First-principles data

[PBE+D3] tetragonal silver gallium sulfide, initial space group Cc: ΔE relative to I-42d = 0.000 meV atom⁻¹
[AM05] CuPt-ordered InSb0.5As0.5 (remark: doubtful: it includes the strain energy of another functional's geometry): ΔE relative to I-42d = 14.97 meV atom⁻¹
[vdW-DF-C09] sodium tetrasulfide (NaS2) in P6_3/mmc (remark: doubtful: it includes the strain energy of another functional's geometry): ΔE relative to I-42d = 753.0 meV atom⁻¹
[r²SCAN+D3(BJ)] cadmium tin arsenide (CdSnAs2) in R-3m (remark: doubtful: it includes the strain energy of another functional's geometry): ΔE relative to I-42d = 138.2 meV atom⁻¹
[SevenNet-l3i5 (machine-learned potential)] silica (SiO2) in I4_1/amd: ΔE relative to I-42d = 277.5 meV atom⁻¹
[AM05] AgInTe2 in P-4m2 (remark: doubtful: it includes the strain energy of another functional's geometry): ΔE relative to I-42d = 8.61 meV atom⁻¹
[PBE+D3(BJ)] silver aluminum sulfide (AgAlS2) in P3m1: ΔE relative to I-42d = -12.37 meV atom⁻¹
[PBE] copper indium sulfide (CuInS2) in P3m1: ΔE relative to I-42d = 73.15 meV atom⁻¹